Calculated properties

OFR2 predicts that PbHf<sub>2</sub> [I4/mcm] (remark: doubtful) has a density of states within about 0.2 eV of the Fermi energy of 0.363 states/eV per atom.
r2SCAN+rVV10 predicts that Sc<sub>2</sub>Te [P-3m1] has a density of states within about 0.2 eV of the Fermi energy of 1.021 states/eV per atom.
v2-sregTM gives Mn2AlAu [P4/mmm] a density of states within about 0.2 eV of the Fermi energy of 0.661 states/eV per atom, a mean carrier speed at the Fermi energy of 2.879 10⁵ m/s, a degree of spin polarisation around E<sub>F</sub> of -57.16 % and a maximum site-projected spin moment of 2.971 Bohr magnetons.
DFT-PBEsol gives Ni<sub>4</sub>CoY<sub>2</sub>Si<sub>3</sub> [P-4m2] a density of states within about 0.2 eV of the Fermi energy of 0.826 states/eV per atom, a degree of spin polarisation around E<sub>F</sub> of -21.04 % and a maximum site-projected spin moment of 1.493 Bohr magnetons.
DFT-HSE06 gives Al<sub>2</sub>Ni<sub>5</sub>Co [I4/mmm] a density of states within about 0.2 eV of the Fermi energy of 0.280 states/eV per atom, a degree of spin polarisation around E<sub>F</sub> of 1.86 % and a maximum site-projected spin moment of 2.004 Bohr magnetons.
rVV10 gives ZnGeTe [P3m1] a density of states within about 0.2 eV of the Fermi energy of 0.368 states/eV per atom and a mean carrier speed at the Fermi energy of 6.473 10⁵ m/s.
r2SCAN+SOC gives Pd<sub>3</sub>V<sub>4</sub>Ti<sub>2</sub> [Fmm2] (+1.5% shear, axes [010] and [001]) a density of states within about 0.2 eV of the Fermi energy of 1.269 states/eV per atom.
r2SCAN-L predicts that NiPdScZn [F-43m] has a density of states within about 0.2 eV of the Fermi energy of 0.665 states/eV per atom and a mean carrier speed at the Fermi energy of 5.045 10⁵ m/s.
WC gives InCoSc<sub>3</sub> [P6<sub>3</sub>/mmc] (-2.4% axial strain in the [1-100] direction) a density of states within about 0.2 eV of the Fermi energy of 0.962 states/eV per atom.
DFT-r2SCAN predicts that Nb<sub>4</sub>Sc [C2/m] has a density of states within about 0.2 eV of the Fermi energy of 1.249 states/eV per atom.
DFT-PBEsol gives ordered Sr<sub>3</sub>Al<sub>0.5</sub>In<sub>0.5</sub>O [Fm-3m] (+1.5% biaxial strain parallel to (001), zero out-of-plane strain) a density of states within about 0.2 eV of the Fermi energy of 0.962 states/eV per atom, an E(ε) − E(0) of 2.957 meV atom⁻¹ and a half-trace of the in-plane stress tensor (compression negative) of 1.252 GPa.
DFT-HSE06 predicts that AlTaHf<sub>5</sub>C<sub>3</sub> [P3m1] has a density of states within about 0.2 eV of the Fermi energy of 0.345 states/eV per atom.
DFT-r2SCAN gives D019 SnTi<sub>3</sub> a density of states within about 0.2 eV of the Fermi energy of 1.028 states/eV per atom.
BEEF-vdW gives InCd<sub>2</sub>Sc<sub>3</sub> [P4/mmm] a density of states within about 0.2 eV of the Fermi energy of 1.055 states/eV per atom.
DFT-PBEsol gives AlNi<sub>2</sub>Pd [P4/mmm] a density of states within about 0.2 eV of the Fermi energy of 0.900 states/eV per atom, a mean carrier speed at the Fermi energy of 2.615 10⁵ m/s, a degree of spin polarisation around E<sub>F</sub> of -37.82 %, an arithmetic mean of the Voigt and Reuss shear moduli of 83.87 GPa, an E<sub>Hill</sub> of 220.2 GPa and an elastic constant C<sub>11</sub> of 257.1 GPa.
r2SCAN+rVV10 gives PS<sub>2</sub> [P-3m1] (fixed AsS<sub>2</sub> cell) a density of states within about 0.2 eV of the Fermi energy of 0.453 states/eV per atom and a mean carrier speed at the Fermi energy of 5.440 10⁵ m/s.
DFT (LDA) predicts that AlFe<sub>3</sub>V<sub>2</sub> [P4/mmm] has a density of states within about 0.2 eV of the Fermi energy of 0.965 states/eV per atom, a degree of spin polarisation around E<sub>F</sub> of 42.20 % and a maximum site-projected spin moment of 0.622 Bohr magnetons.
HLE17 predicts that PtPu [Cmcm] has a density of states within about 0.2 eV of the Fermi energy of 1.819 states/eV per atom, a mean carrier speed at the Fermi energy of 1.156 10⁵ m/s, a degree of spin polarisation around E<sub>F</sub> of 93.88 % and a maximum site-projected spin moment of 5.686 Bohr magnetons.
DFT-PBEsol gives AuNb<sub>2</sub>C [P6<sub>3</sub>/mmc] a density of states within about 0.2 eV of the Fermi energy of 0.513 states/eV per atom.
DFT-PBEsol gives FeNi4Zn3 [P4/mmm] (+1% biaxial strain in the (001) plane) a density of states within about 0.2 eV of the Fermi energy of 0.530 states/eV per atom, a degree of spin polarisation around E<sub>F</sub> of -32.29 %, a maximum site-projected spin moment of 2.619 Bohr magnetons, a MAE (positive for easy axis) of 0.011 meV atom⁻¹, a K<sub>MCA</sub> (> 0 for an easy axis) of 0.158 MJ/m³ and an orbital part of the moment on the most strongly magnetic element of 0.062 Bohr magnetons.
WC predicts that AlIr<sub>6</sub>Zr [P4/mmm] (+1% axial strain in the [001] direction) has a density of states within about 0.2 eV of the Fermi energy of 0.874 states/eV per atom.
optB86b-vdW predicts that Au<sub>2</sub>V [P6/mmm] (fixed NbAu<sub>2</sub> cell) (remark: doubtful: a missing or small moment may come from starting with too little spin, or none) has a density of states within about 0.2 eV of the Fermi energy of 0.808 states/eV per atom, a mean carrier speed at the Fermi energy of 2.755 10⁵ m/s and a maximum site-projected spin moment of 0.000 Bohr magnetons.
r2SCAN+D3(BJ) gives TiRh2Al5 [Cm] (+1.6% uniaxial strain along [001], other dimensions held) a density of states within about 0.2 eV of the Fermi energy of 0.486 states/eV per atom, an E(ε) − E(0) of 2.899 meV atom⁻¹ and a uniaxial normal stress (compression negative) of 3.871 GPa.
DFT-PBEsol gives Sr3Mn2O5 [Immm] a density of states within about 0.2 eV of the Fermi energy of 0.168 states/eV per atom, a degree of spin polarisation around E<sub>F</sub> of -21.64 % and a maximum site-projected spin moment of 3.134 Bohr magnetons.